Computed values

We ran HISS on an O vacancy with added H and OH near the interface of SiO2 on Si(001) (model 3) (1.8 Å into the amorphous SiO2 from interface 1) (remark: one site in one model; shallow levels aren't counted; a lower structure may be missing; its depth differs with its charge) and found that its stable defect charge state q from VBM to CBM of Si is 0.00 e.

We ran HSE06 hybrid DFT on interstitial O near the interfaces of HfO2 on an interfacial SiO2 layer on Si(110) (1.1 Å into the amorphous HfO2 from interface 3, the second interface of SiO2 with HfO2, bonded to 3 Hf + 1 O at charge 0, bonded to 2 Hf at charge -2) (remark: one site in one model; shallow levels aren't counted; its depth differs with its charge) and found that its stable defect charge state q from VBM to CBM of Si is -2 e.